DFT results

At the r²SCAN level, tetragonal Ca1 La1 Se2 (#123) shows an enthalpy of formation of -2.24 eV/atom.
At the RPA@r2SCAN level, trigonal Al1 Ga2 Ni2 (#164) shows an enthalpy of formation of -0.48 eV/atom.
At the r²SCAN level, RuGe (Pm-3m) shows a mean atomic volume of 13.6 Å3/atom.
At the HSE06 level, orthorhombic Ag1 Co1 Cu4 (#38) (1 + 1 superlattice) shows a total magnetic moment per atom of 0.32 Bohr magnetons per atom.
According to r²SCAN, trigonal Ag1 Au1 In4 (#164) (2 + 2 superlattice) has a mass density of 9.171 g/cm3, a mean distance to the closest neighbouring atom of 2.859 Å, a lattice constant a of 3.505 Å, a c-axis lattice parameter of 26.01 Å, a mean separation ⟨d⟩ between silver and its 6 closest neighbors of 2.888 Å and a mean separation ⟨d⟩ between gold and its 6 closest neighbors of 2.830 Å.
At the r²SCAN level, Cu3C (R-3c) shows an enthalpy of formation of 0.61 eV/atom.
At the HSE06 level, orthorhombic Au2 Sc1 Ti1 (#25) (1 + 1 superlattice) shows a total magnetic moment per atom of 0.23 Bohr magnetons per atom.
At the r2SCAN+D3(BJ) level, trigonal Ge1 S4 Si1 (#164) (1 + 1 superlattice) shows an enthalpy of formation of -0.54 eV/atom.
According to r²SCAN, hexagonal Co1 Pd3 (#194) (remark: doubtful: it includes the strain energy of another functional's geometry) has an enthalpy of formation of 0.03 eV/atom.
At the WC level, trigonal Co6 Ge1 Nb4 Si1 (#164) (1 + 1 superlattice) shows a density of states within about 0.4 eV of the Fermi energy of 1.158 states/eV per atom.
According to SevenNet-l3i5 (machine-learned potential), tetragonal Er1 S4 V1 (#141) has an enthalpy of formation of -1.14 eV/atom.
At the RPA@r2SCAN level, Pd4Si (Cmmm) shows an enthalpy of formation of -0.44 eV/atom.
According to PET-MAD-S 1.6 (machine-learned potential), tetragonal Ba1 Ge2 In1 Pt1 (#107) has a second-order elastic constant C44 of 37.47 GPa, a highest zone-center phonon frequency of the computed cell of 189.2 cm⁻¹, a Poisson's ratio (Voigt–Reuss–Hill average) of 0.307, a longitudinal sound velocity vl (polycrystalline) of 3.807 km s⁻¹, a shear sound speed (polycrystalline) of 2.009 km s⁻¹ and a Debye temperature (elastic) of 233.6 K.
At the EAM (force field) level, orthorhombic Co1 Fe2 Ni4 Pd1 (#51) (2 + 2 superlattice) shows a shear modulus (VRH average) of 56.46 GPa, a Young's modulus E in the Hill approximation of 150.7 GPa, a Poisson's ratio (Voigt–Reuss–Hill average) of 0.334, a longitudinal sound velocity vl (polycrystalline) of 4.998 km s⁻¹, a shear sound speed (polycrystalline) of 2.494 km s⁻¹ and a Debye temperature (elastic) of 366.9 K.
According to PBEsol, monoclinic Cl2 Cu2 I1 Rb1 (#11) has a mean atomic volume of 26.1 Å3/atom.
According to r²SCAN, Sc2AsS (R-3m) has a theoretical band gap of 0.00 eV.
According to PBEsol, monoclinic As2 Ba1 In4 P2 Sr3 (#8) (2 + 2 superlattice) has an enthalpy of formation of -0.70 eV/atom.
At the PBEsol level, hexagonal B4 Co3 Ir3 Sc2 (#191) (1 + 1 superlattice) shows a mass density of 10.66 g/cm3, a mean distance to the closest neighbouring atom of 2.194 Å, a lattice constant a of 5.269 Å, a c-axis lattice parameter of 5.743 Å, a mean separation ⟨d⟩ between iridium and its 4 closest neighbors of 2.173 Å and a mean separation ⟨d⟩ between cobalt and its 4 closest neighbors of 2.014 Å.
According to HISS, LaYCd6 (P4/nmm) (2 + 2 superlattice) has a mean atomic volume of 24.0 Å3/atom.
According to r²SCAN, tetragonal Co2 Ge1 Ir2 Si1 (#129) (2 + 2 superlattice) (remark: doubtful: the cells may be in different spin or electronic states, so their differences needn't come from the stated change) has a reflectivity R(λ = 589 nm) of 54.19 %, an index of refraction n for 589 nm light of 3.605, an extinction coefficient k at 589 nm of 3.204, an index of refraction n for 193 nm light of 1.957 and an extinction coefficient k at 193 nm of 2.113.
According to LDA, monoclinic S5 Se3 Ti2 W2 (#8) (remark: doubtful: it includes the strain energy of another functional's geometry) has an enthalpy of formation of -1.04 eV/atom.
At the HSE06 level, orthorhombic Bi2 Cs1 Pt2 Rb3 Sb2 (#38) (1 + 1 superlattice) shows an enthalpy of formation of -0.52 eV/atom.
At the r2SCAN+D3(BJ) level, trigonal Cl1 H2 I3 Lu1 Y1 (#156) (1 + 1 superlattice) shows an enthalpy of formation of -1.66 eV/atom.
At the PET-OMat-S (machine-learned potential) level, rhombohedral Ag1 Cu1 (#166) shows a shear modulus (VRH average) of 28.47 GPa, a Young's modulus E in the Hill approximation of 78.42 GPa, a second-order elastic constant C11 of 153.2 GPa, a second-order elastic constant C12 of 86.55 GPa, a second-order elastic constant C13 of 77.65 GPa and a second-order elastic constant C33 of 168.2 GPa.